Calculated properties

Within hybrid DFT (HSE06), CaSc₂ZrO₆ in R3 is found to have a calculated minimum direct energy gap of 6.19 eV and a calculated band gap including spin-orbit coupling of 6.12 eV.
Within DFT (r2SCAN), Ba₂NiIr₃Sn₄ in P4̄m2 is found to have a mass density of 9.91 g/cm3.
Within DFT (r2SCAN), Ca2Cu15Ga2 in R-3m is found to have a Re εr at 633 nm wavelength of -13 and an ε2 at 633 nm of 12.
K₃InSb₂ in Ibam was studied in r²SCAN+rVV10 shifted to the HSE06 gap, where its calculated offset of the absorption onset above the band gap equals 0.06 eV, its threshold energy for direct absorption of 10 per micrometer equals 1.71 eV, its α at 589 nm (direct transitions only) equals 13 per μm and its ideal PCE at 0.5 μm absorber thickness (direct transitions only) equals 30.7 %.
Within r²SCAN+rVV10, Ag3TeI in R3 is found to have a calculated minimum direct band gap with spin-orbit coupling of 1.03 eV.
HfMo in Imma was studied in DFT (r2SCAN), where its λ_dip (reflectance) equals 610 nm and its reflectance at the dip equals 49 %.
Cs₂TlPCl₆ in Fm3̄m was studied in r²SCAN + SOC, where its spin-orbit-induced spin splitting in the valence band equals 0.00 meV, its valence-band spin-splitting coefficient α equals 0.00 eV Å, its conduction-band split-off energy equals 0.53 eV, its spin-orbit-induced spin splitting in the conduction band equals 0.00 meV and its coefficient α of the linear-in-k spin splitting in the conduction band equals 0.00 eV Å.
Cs₂K₂TeO₅ in P4₂/mnm was studied in DFT (r2SCAN), where its average Bader volume per Cs atom equals 34.5 Å3, its average Bader volume per K atom equals 18.3 Å3, its average Bader volume per Te atom equals 11.4 Å3 and its average Bader volume per O atom equals 17.1 Å3.
TiCl2F in Immm was studied in r²SCAN+U+rVV10, where its valence-band density-of-states effective mass equals 8.2 mₑ, its valence band effective density of states Nv at room temperature equals 5.9e+20 cm⁻³ and its energy offset ΔE to the next same-spin valence band equals 1.73 eV.
Within r²SCAN+rVV10, Zr5Te8 in C2/m is found to have a calculated VBM–CBM gap of 0.00 eV.
Within DFT (r2SCAN), Zr5In6 in Immm is found to have a ρλ product along the least favorable axis of 45.1 ×10⁻¹⁶ Ω m².
Within DFT (r2SCAN), Zr₂VFe₃ in P6₃/mmc is found to have a magnetization M of 0.63 Bohr magnetons per atom.
Within DFT (r2SCAN), La₂MnRh₂ in Immm is found to have an electric field gradient Vzz at La of 6.77 ×10²¹ V/m², an asymmetry parameter η of the La EFG tensor of 0.44, a magnitude of CQ(La) of 33.7 MHz, a highest nuclear quadrupole resonance frequency of lanthanum of 7.09 MHz, an electric field gradient Vzz at Mn of 7.87 ×10²¹ V/m² and an asymmetry parameter η of the Mn EFG tensor of 0.75.
Within DFT (r2SCAN), NbP2O7 in Pca21 is found to have an average Bader volume per Nb atom of 10.4 Å3, an average Bader volume per P atom of 2.8 Å3 and an average Bader volume per O atom of 17.3 Å3.
ThPuO₄ in R3̄m was studied in DFT (r2SCAN), where its valence band effective density of states Nv at room temperature equals 7.3e+20 cm⁻³, its energy offset ΔE to the next same-spin valence band equals 0.05 eV and its energy distance to the opposite-spin VBM equals 1.23 eV.
Sc₂TiIr₅B₂ in P4/mbm was studied in DFT (r2SCAN), where its L* (CIELAB colour) equals 76, its a* (CIELAB colour) equals 0.00, its yellowness (b*) equals 0.00 and its CIELAB chroma C* equals 0.00.
VPt9Zn2 in P4/mmm was studied in DFT (r2SCAN), where its bulk modulus equals 243 GPa.
Within r²SCAN+rVV10, Na₂SnGeP₂ in P3m1 is found to have an average Bader volume per Na atom of 10.1 Å3, an average Bader volume per Sn atom of 31.7 Å3, an average Bader volume per Ge atom of 27.0 Å3 and an average Bader volume per P atom of 30.1 Å3.
CaGaNpCl₆ in P3̄1c was studied in r²SCAN+U, where its magnitude of the Np spin magnetic moment with spin-orbit coupling equals 3.57 Bohr magnetons and its total ms (with SOC) equals 3.88 μB per formula unit.
BaAgAuTe₂ in Cmme was studied in r²SCAN+rVV10, where its number of 4d electrons per silver atom in filled states equals 9.9, its DOS-weighted average of E − E_VBM over occupied Ag 4d states equals -4.08 eV, its number of 5p electrons per barium atom in filled states equals 6.0, its DOS-weighted average of E − E_VBM over occupied Ba 5p states equals -13.86 eV, its number of 5d electrons per gold atom in filled states equals 9.8 and its DOS-weighted average of E − E_VBM over occupied Au 5d states equals -3.74 eV.
CeAg₃I₈ in R3̄m was studied in r²SCAN+rVV10, where its ρλ product along the least favorable axis equals 121 ×10⁻¹⁶ Ω m² and its current spin polarization equals -94 %.
In₁₅Bi in P6̄m2 was studied in DFT (r2SCAN), where its density of electronic states at εF equals 0.47 per eV per atom.
Within DFT (r2SCAN), WPt₆Cu₅ in Cmmm is found to have an average Bader volume per W atom of 12.3 Å3, an average Bader volume per Pt atom of 17.0 Å3 and an average Bader volume per Cu atom of 10.3 Å3.
MgHgSe₂ in C2/m was studied in DFT (r2SCAN), where its r²SCAN bandgap excluding SOC equals 1.19 eV.
Within r²SCAN+rVV10, MnPdTe₃ in Pm is found to have a site-projected magnetic moment of Mn of 3.86 Bohr magnetons and a site-projected magnetic moment of Pd of -0.10 Bohr magnetons.
LiSn₂SeS₃ in R3̄m was studied in DFT (r2SCAN), where its electric field gradient Vzz at Li equals 0.07 ×10²¹ V/m², its asymmetry parameter η of the Li EFG tensor equals 0.00, its magnitude of CQ(Li) equals 0.070 MHz, its highest nuclear quadrupole resonance frequency of lithium equals 0.035 MHz, its electric field gradient Vzz at Se equals -6.70 ×10²¹ V/m² and its asymmetry parameter η of the Se EFG tensor equals 0.00.
Ho₃Pd₂Ga₉ in Immm was studied in DFT (r2SCAN), where its ωp equals 2.80 eV, its root mean square (RMS) electron velocity on the Fermi surface equals 5.65 ×10⁵ m/s, its product of resistivity and mean free path equals 39.0 ×10⁻¹⁶ Ω m², its smallest principal plasma frequency equals 2.55 eV, its largest principal value of ωp equals 3.11 eV and its ρ0λ along the best axis equals 32.4 ×10⁻¹⁶ Ω m².
Within DFT (r2SCAN), MnZn₅ in Amm2 is found to have an average Bader volume per Mn atom of 13.0 Å3 and an average Bader volume per Zn atom of 14.3 Å3.
Within r²SCAN+rVV10 shifted to the HSE06 gap, C₁₀H₁₃BrO₂ in P2₁ is found to have a threshold energy for direct absorption of 1 per micrometer of 4.42 eV, a calculated offset of the absorption onset above the band gap of 0.03 eV, a threshold energy for direct absorption of 10 per micrometer of 4.52 eV, an α at 589 nm (direct transitions only) of 0.00 per μm and an ideal PCE at 0.5 μm absorber thickness (direct transitions only) of 0.0 %.
Within DFT (r2SCAN), Cu₇Si in Fm3̄m is found to have an electric field gradient Vzz at Si of 0.00 ×10²¹ V/m².
Within DFT (r2SCAN), La₃NS₃ in Pnma is found to have a mh* along b of 1.5 mₑ, an a-axis hole effective mass of 2.4 mₑ and a hole effective mass along [001] of 9.6 mₑ.
Zr₇In₃ in C2/m was studied in DFT (r2SCAN), where its shear modulus of elasticity equals 40.8 GPa, its E-modulus equals 107 GPa, its Poisson's ratio ν equals 0.32, its mass density equals 7.30 g/cm3, its hydrostatic bulk modulus equals 97.7 GPa and its AU equals 1.4.